Formula, Space group, Case, Theory, Remark, Substitutional energy [eV]
1T-ZrTe2, -, "Fe-for-Zr substitution, on 1 of 9 sublattice sites", r²SCAN+rVV10, -, 3.77
ScZr4N4, I4/m, "O-for-N substitution, on 1 of 16 sublattice sites", SevenNet-l3i5 (machine-learned potential), -, -1.61
hexagonal HgO, -, "Pd-for-Hg substitution, on 1 of 12 sublattice sites", r²SCAN+rVV10, -, 1.08
Ba2ZnAs2, C2/c, "Au-for-Zn substitution, on 1 of 6 sublattice sites", GGA-PBEsol, -, 0.78
GaAs, P4_2/mnm, "Sn-for-As substitution, on 1 of 16 sublattice sites", HSE, doubtful: the cell isn't fully relaxed, 2.08
Al6BAs7, R3m, "Be-for-B substitution, on 1 of 4 sublattice sites", HSE, doubtful: it includes the strain energy of another functional's geometry, -0.99
InAl2C, P6_3/mmc, "Pb-for-In substitution, on 1 of 8 sublattice sites", LDA, doubtful: it includes the strain energy of another functional's geometry, 0.29
BaSrCa2Cu, P2/m, "K-for-Ba substitution, on 1 of 6 sublattice sites", r²SCAN, doubtful: it includes the strain energy of another functional's geometry, 0.32
HfTa4VC4, P2/m, "B substituting for C (next to 2 Hf, 3 Ta and 1 V), 1 in 16", SevenNet-0 (machine-learned potential), -, 0.64
Sr2AlNbO6, Fm-3m, "Re-for-Nb substitution, on 1 of 4 sublattice sites", GGA-PBEsol, doubtful: two programs disagree under PBEsol, 5.14
Sc3ZnO, P6_3/m, "N-for-O substitution, on 1 of 6 sublattice sites", HSE, doubtful, 1.93
NaReF6, Fm-3m, "Mo substituting for Re, 1 in 4", r²SCAN, "doubtful: the run may have ended in a false, metastable or unconverged electronic or spin state", -2.17